Simulation summary

At the rev-vdW-DF2 level, the reaction CH3C(C)C(C)CH* → CH3CC* + CHCC* on Ru(10-11) (remark: not checked against measurements) shows a reaction energy with each species adsorbed separately of -0.35 eV.